With DFT (r2SCAN), we obtain for a (133) slab of Th$_{2}$Ru$_{3}$Os$_{2}$B$_{4}$ in Fmmm a surface energy σ of 2.16 J m-2.

Calculations on a (010) slab of distrontium titanate in P2$_{1}$/c with DFT (r2SCAN) yield a surface energy σ of 0.84 J m-2.

With DFT (r2SCAN), we obtain for a (110) slab of VZn$_{3}$ in P4/mmm a surface energy σ of 1.73 J m-2.

Calculations on the (0001) surface of beta-HfNBr in R-3m with r²SCAN+D4 yield a surface energy σ of 0.09 J m-2.

With DFT (r2SCAN), we obtain for a (102) slab of Mn$_{2}$Co$_{2}$N in P4/mmm a surface energy σ of 1.66 J m-2.

With DFT (r2SCAN), we obtain for a (001) slab of W$_{2}$TcIr in Pmm2 a surface energy σ of 2.45 J m-2.

Calculations on the (10-12) surface of ScAgSn in P63mc with DFT (r2SCAN) yield a surface energy σ of 1.14 J m-2.

With DFT (r2SCAN), we obtain for a (001) slab of Zr$_{3}$Cd in P4/mmm a surface energy σ of 1.35 J m-2.

With DFT (r2SCAN), we obtain for a (331) slab of cubic barium difluoride a surface energy σ of 0.45 J m-2. In the lab, BaF2 (Fm-3m) shows a surface energy of 0.28 J/m² (single crystal, solid-vapour).

Calculations on a (0001) slab of Mg$_{3}$Ni$_{2}$Cu$_{3}$Sb$_{3}$ in P3m1 (no spin) with DFT (r2SCAN) yield a surface energy σ of 0.89 J m-2.

Calculations on a (11$\bar{2}$0) slab of Pd$_{2}$ZnAl$_{2}$ in P$\bar{3}$m1 with DFT (r2SCAN) yield a surface energy σ of 1.37 J m-2.

Calculations on a (100) slab of L12 Mg$_{3}$In with DFT (r2SCAN) yield a surface energy σ of 0.80 J m-2.